DFT results

* an O vacancy in amorphous InGaZnO4 (cooled at 3 K/ps), 168-atom sample no. 3: r²SCAN + transition-state theory (remark: a learned potential made the glass; not checked against measurements) log10 of the defect diffusion coefficient in cm²/s at 100 °C, with the Fermi level at the CBM and trapping at charge 0 -17.7, log10 of the defect diffusion coefficient in cm²/s at 200 °C, with the Fermi level at the CBM and trapping at charge 0 -14.3, log10 of the defect diffusion coefficient in cm²/s at 300 °C, with the Fermi level at the CBM and trapping at charge 0 -12.2, log10 of the defect diffusion coefficient in cm²/s at 400 °C, with the Fermi level at the CBM and trapping at charge 0 -10.6